Relaxed structures from a DFT study of the etch step (*Ge)(*Si)(*SiCl)SiCl + Cl(g) → (*Si)(*SiCl)SiCl2 + *Ge• (Cl• breaking the Si-Ge back bond, from the Si side; Ge in place of one of the site's Si neighbours) on Si(100)-(2×1), with one Cl on each dimer atom

They can include metastable forms and reference structures, such as a clean host or a free molecule. Learned potentials proposed many of the starting structures, and made any amorphous part.

A slab (Cl9GeH16Si55, net moment 1 μB), relaxed in r2SCAN+rVV10 with the first 32 atoms held:
81
Lattice="10.8715 0 0 0 10.8715 0 0 0 27.5" pbc="T T F"
H 0.805 0.805 6.004
H 6.24 0.804 6
H 1.913 1.913 6.004
H 7.35 1.914 6
H 3.523 3.523 6.004
H 8.958 3.522 6
H 4.63 4.63 6.004
H 10.068 4.632 6
H 0.804 6.24 6
H 6.241 6.241 6.004
H 1.914 7.35 6
H 7.348 7.348 6.004
H 3.522 8.958 6
H 8.959 8.959 6.004
H 4.632 10.068 6
H 10.066 10.066 6.004
Si 0 0 6.927
Si 5.436 0 6.927
Si 2.718 2.718 6.927
Si 8.154 2.718 6.927
Si 0 5.436 6.927
Si 5.436 5.436 6.927
Si 2.718 8.154 6.927
Si 8.154 8.154 6.927
Si 4.077 1.359 8.286
Si 9.513 1.359 8.286
Si 1.359 4.077 8.286
Si 6.795 4.077 8.286
Si 4.077 6.795 8.286
Si 9.513 6.795 8.286
Si 1.359 9.513 8.286
Si 6.795 9.513 8.286
Si 8.133 0.016 9.649
Si 5.459 2.7 9.637
Si 10.847 2.751 9.646
Si 8.176 5.414 9.637
Si 2.684 5.461 9.646
Si 0.022 8.131 9.637
Si 5.419 8.175 9.65
Si 2.736 10.848 9.637
Si 1.358 1.363 10.911
Si 4.073 4.078 10.911
Si 6.806 6.777 10.938
Si 9.53 9.502 10.939
Si 6.804 1.371 11.072
Si 9.513 4.103 11.083
Si 1.333 6.795 11.084
Si 4.064 9.503 11.072
Si 0.005 0.016 12.244
Si 2.728 2.708 12.223
Si 5.42 5.431 12.244
Si 8.137 8.171 12.245
Si 5.434 0.001 12.434
Si 8.162 2.744 12.469
Si 10.833 5.474 12.508
Si 2.691 8.145 12.469
Si 9.579 1.318 13.714
Si 4.021 1.415 13.686
Si 6.728 4.154 13.718
Si 4.118 6.728 13.714
Si 6.848 9.459 13.699
Si 1.281 9.579 13.718
Ge 1.429 4.007 13.771
Si 9.701 6.606 14.328
Si 2.252 0.476 14.915
Si 4.96 3.183 14.915
Si 5.877 7.708 14.908
Si 8.599 10.43 14.908
Si 0.518 2.143 14.975
Si 3.293 4.917 14.975
Si 7.515 5.966 15.011
Si 10.341 8.792 15.011
Cl 10.705 5.602 15.909
Cl 2.83 0.004 16.829
Cl 8.025 0.084 16.81
Cl 5.432 2.605 16.829
Cl 5.352 8.282 16.809
Cl 0.068 2.441 16.957
Cl 2.995 5.367 16.957
Cl 7.574 5.454 17.007
Cl 10.852 8.734 17.007

A slab (Cl9GeH16Si55, net moment 1 μB), relaxed in r2SCAN+rVV10 with the first 32 atoms held:
81
Lattice="10.8715 0 0 0 10.8715 0 0 0 27.5" pbc="T T F"
H 0.805 0.805 6.004
H 6.24 0.804 6
H 1.913 1.913 6.004
H 7.35 1.914 6
H 3.523 3.523 6.004
H 8.958 3.522 6
H 4.63 4.63 6.004
H 10.068 4.632 6
H 0.804 6.24 6
H 6.241 6.241 6.004
H 1.914 7.35 6
H 7.348 7.348 6.004
H 3.522 8.958 6
H 8.959 8.959 6.004
H 4.632 10.068 6
H 10.066 10.066 6.004
Si 0 0 6.927
Si 5.436 0 6.927
Si 2.718 2.718 6.927
Si 8.154 2.718 6.927
Si 0 5.436 6.927
Si 5.436 5.436 6.927
Si 2.718 8.154 6.927
Si 8.154 8.154 6.927
Si 4.077 1.359 8.286
Si 9.513 1.359 8.286
Si 1.359 4.077 8.286
Si 6.795 4.077 8.286
Si 4.077 6.795 8.286
Si 9.513 6.795 8.286
Si 1.359 9.513 8.286
Si 6.795 9.513 8.286
Si 8.137 0.019 9.642
Si 5.455 2.696 9.647
Si 10.849 2.744 9.638
Si 8.18 5.413 9.641
Si 2.692 5.458 9.638
Si 0.023 8.128 9.641
Si 5.417 8.171 9.642
Si 2.74 10.852 9.647
Si 1.34 1.364 10.934
Si 4.072 4.096 10.934
Si 6.806 6.796 10.922
Si 9.512 9.501 10.922
Si 6.807 1.368 11.074
Si 9.527 4.082 11.075
Si 1.354 6.78 11.075
Si 4.068 9.5 11.074
Si 2.763 2.673 12.222
Si 5.453 5.438 12.247
Si 10.87 10.854 12.247
Si 8.173 8.135 12.255
Si 5.439 10.868 12.437
Si 8.18 2.727 12.469
Si 10.858 5.449 12.487
Si 2.708 8.127 12.469
Si 9.582 1.283 13.719
Si 4.028 1.408 13.714
Si 6.763 4.149 13.718
Si 4.152 6.725 13.719
Si 1.287 9.544 13.718
Si 6.855 9.452 13.68
Si 9.448 6.86 13.799
Ge 1.21 4.226 14.233
Si 2.268 0.429 14.919
Si 5.006 3.168 14.919
Si 5.923 7.692 14.912
Si 8.616 10.385 14.912
Si 0.509 2.051 15.029
Si 3.385 4.926 15.029
Si 7.602 5.968 14.968
Si 10.34 8.706 14.968
Cl 0.102 5.333 15.882
Cl 5.521 2.589 16.821
Cl 5.438 8.26 16.826
Cl 2.847 10.786 16.821
Cl 8.047 10.869 16.826
Cl 0.019 2.178 17.02
Cl 3.258 5.417 17.02
Cl 7.855 5.513 16.956
Cl 10.794 8.453 16.956

A slab (Cl9GeH16Si55, net moment 1 μB), relaxed in r2SCAN+rVV10 with the first 32 atoms held:
81
Lattice="10.8715 0 0 0 10.8715 0 0 0 27.5" pbc="T T F"
H 0.805 0.805 6.004
H 6.24 0.804 6
H 1.913 1.913 6.004
H 7.35 1.914 6
H 3.523 3.523 6.004
H 8.958 3.522 6
H 4.63 4.63 6.004
H 10.068 4.632 6
H 0.804 6.24 6
H 6.241 6.241 6.004
H 1.914 7.35 6
H 7.348 7.348 6.004
H 3.522 8.958 6
H 8.959 8.959 6.004
H 4.632 10.068 6
H 10.066 10.066 6.004
Si 0 0 6.927
Si 5.436 0 6.927
Si 2.718 2.718 6.927
Si 8.154 2.718 6.927
Si 0 5.436 6.927
Si 5.436 5.436 6.927
Si 2.718 8.154 6.927
Si 8.154 8.154 6.927
Si 4.077 1.359 8.286
Si 9.513 1.359 8.286
Si 1.359 4.077 8.286
Si 6.795 4.077 8.286
Si 4.077 6.795 8.286
Si 9.513 6.795 8.286
Si 1.359 9.513 8.286
Si 6.795 9.513 8.286
Si 8.132 0.023 9.644
Si 5.458 2.697 9.644
Si 10.852 2.739 9.644
Si 8.173 5.415 9.642
Si 2.696 5.456 9.645
Si 0.022 8.134 9.643
Si 5.413 8.175 9.644
Si 2.74 10.848 9.644
Si 1.36 1.357 10.925
Si 4.076 4.075 10.925
Si 6.792 6.794 10.922
Si 9.513 9.515 10.923
Si 6.795 1.358 11.078
Si 9.511 4.077 11.072
Si 1.36 6.797 11.075
Si 4.077 9.511 11.08
Si 2.725 2.707 12.245
Si 5.436 5.434 12.246
Si 8.149 8.159 12.241
Si 0.003 10.87 12.25
Si 5.437 0 12.481
Si 8.158 2.718 12.476
Si 10.852 5.453 12.465
Si 2.719 8.15 12.481
Si 9.57 1.284 13.729
Si 4.014 1.424 13.73
Si 6.735 4.143 13.722
Si 4.15 6.73 13.73
Si 9.438 6.869 13.72
Si 6.86 9.446 13.726
Si 1.294 9.574 13.732
Ge 1.416 4.025 13.761
Si 4.952 3.214 14.948
Si 7.653 5.936 14.944
Si 5.946 7.649 14.946
Si 8.657 10.358 14.95
Si 2.226 0.49 14.953
Si 0.492 2.174 14.975
Si 3.264 4.941 14.98
Si 10.37 8.65 14.95
Cl 10.83 2.605 16.916
Cl 5.465 2.698 16.869
Cl 2.781 5.413 16.91
Cl 8.173 5.429 16.859
Cl 5.45 8.149 16.876
Cl 10.869 8.121 16.868
Cl 2.732 10.858 16.879
Cl 8.158 10.856 16.879
Cl 0.015 4.746 19.019

A slab (Cl9GeH16Si55, net moment 1 μB), relaxed in r2SCAN+rVV10 with the first 32 atoms held:
81
Lattice="10.8715 0 0 0 10.8715 0 0 0 27.5" pbc="T T F"
H 0.805 0.805 6.004
H 6.24 0.804 6
H 1.913 1.913 6.004
H 7.35 1.914 6
H 3.523 3.523 6.004
H 8.958 3.522 6
H 4.63 4.63 6.004
H 10.068 4.632 6
H 0.804 6.24 6
H 6.241 6.241 6.004
H 1.914 7.35 6
H 7.348 7.348 6.004
H 3.522 8.958 6
H 8.959 8.959 6.004
H 4.632 10.068 6
H 10.066 10.066 6.004
Si 0 0 6.927
Si 5.436 0 6.927
Si 2.718 2.718 6.927
Si 8.154 2.718 6.927
Si 0 5.436 6.927
Si 5.436 5.436 6.927
Si 2.718 8.154 6.927
Si 8.154 8.154 6.927
Si 4.077 1.359 8.286
Si 9.513 1.359 8.286
Si 1.359 4.077 8.286
Si 6.795 4.077 8.286
Si 4.077 6.795 8.286
Si 9.513 6.795 8.286
Si 1.359 9.513 8.286
Si 6.795 9.513 8.286
Si 8.132 0.022 9.644
Si 5.46 2.696 9.642
Si 10.85 2.74 9.643
Si 8.173 5.414 9.642
Si 2.696 5.456 9.643
Si 0.021 8.135 9.641
Si 5.414 8.175 9.643
Si 2.74 10.848 9.643
Si 1.357 1.356 10.922
Si 4.079 4.076 10.922
Si 6.793 6.794 10.923
Si 9.514 9.514 10.923
Si 6.796 1.36 11.08
Si 9.51 4.076 11.075
Si 1.359 6.798 11.073
Si 4.077 9.51 11.079
Si 0.001 -0.001 12.249
Si 2.73 2.705 12.235
Si 5.437 5.433 12.248
Si 8.15 8.158 12.242
Si 5.437 -0.001 12.475
Si 8.157 2.718 12.479
Si 10.852 5.457 12.461
Si 2.717 8.15 12.476
Si 9.574 1.285 13.733
Si 4.008 1.419 13.724
Ge 1.407 4.013 13.748
Si 6.735 4.145 13.729
Si 4.154 6.736 13.729
Si 9.436 6.866 13.725
Si 6.862 9.449 13.723
Si 1.293 9.572 13.726
Si 2.22 0.487 14.949
Si 4.955 3.198 14.946
Si 7.647 5.942 14.95
Si 5.944 7.661 14.944
Si 10.368 8.653 14.94
Si 8.655 10.361 14.944
Si 0.492 2.176 14.974
Si 3.267 4.933 14.95
Cl 0.004 2.666 16.908
Cl 5.459 2.662 16.858
Cl 2.682 5.406 16.882
Cl 8.144 5.441 16.878
Cl 0 8.147 16.869
Cl 5.428 8.174 16.86
Cl 8.164 10.85 16.88
Cl 2.73 10.855 16.874
Cl 4.492 5.4 19.021

A slab (Cl9GeH16Si55, net moment 1 μB), relaxed in r2SCAN+rVV10 with the first 32 atoms held:
81
Lattice="10.8715 0 0 0 10.8715 0 0 0 27.5" pbc="T T F"
H 0.805 0.805 6.004
H 6.24 0.804 6
H 1.913 1.913 6.004
H 7.35 1.914 6
H 3.523 3.523 6.004
H 8.958 3.522 6
H 4.63 4.63 6.004
H 10.068 4.632 6
H 0.804 6.24 6
H 6.241 6.241 6.004
H 1.914 7.35 6
H 7.348 7.348 6.004
H 3.522 8.958 6
H 8.959 8.959 6.004
H 4.632 10.068 6
H 10.066 10.066 6.004
Si 0 0 6.927
Si 5.436 0 6.927
Si 2.718 2.718 6.927
Si 8.154 2.718 6.927
Si 0 5.436 6.927
Si 5.436 5.436 6.927
Si 2.718 8.154 6.927
Si 8.154 8.154 6.927
Si 4.077 1.359 8.286
Si 9.513 1.359 8.286
Si 1.359 4.077 8.286
Si 6.795 4.077 8.286
Si 4.077 6.795 8.286
Si 9.513 6.795 8.286
Si 1.359 9.513 8.286
Si 6.795 9.513 8.286
Si 8.13 0.029 9.643
Si 5.457 2.706 9.641
Si 10.847 2.741 9.641
Si 8.159 5.421 9.641
Si 2.699 5.457 9.647
Si 0.034 8.131 9.635
Si 5.415 8.169 9.647
Si 2.747 10.832 9.646
Si 1.361 1.352 10.903
Si 4.092 4.093 10.933
Si 6.783 6.792 10.944
Si 9.53 9.518 10.898
Si 6.789 1.373 11.076
Si 9.49 4.076 11.062
Si 1.364 6.795 11.081
Si 4.076 9.484 11.098
Si 2.737 2.705 12.21
Si 8.173 8.169 12.213
Si 0.012 10.868 12.232
Si 5.431 5.439 12.303
Si 10.828 5.461 12.437
Si 5.431 0.006 12.461
Si 8.142 2.734 12.487
Si 2.724 8.113 12.526
Si 9.576 1.29 13.698
Si 3.982 1.41 13.704
Ge 1.362 3.977 13.662
Si 9.432 6.873 13.712
Si 6.902 9.484 13.669
Si 1.295 9.57 13.722
Si 6.728 4.154 13.783
Si 4.174 6.718 13.834
Si 2.196 0.494 14.942
Si 0.476 2.174 14.95
Si 5.987 7.759 14.934
Si 10.37 8.66 14.923
Si 8.68 10.37 14.923
Si 4.975 3.096 14.987
Si 7.662 5.981 14.982
Si 3.729 5.096 15.541
Cl 1.866 5.31 16.425
Cl 5.689 2.215 16.707
Cl 5.469 8.665 16.714
Cl 2.661 0.047 16.895
Cl 10.779 2.579 16.882
Cl 8.364 5.482 16.853
Cl 10.852 8.237 16.879
Cl 8.288 10.809 16.891
Cl 4.925 5.506 17.194
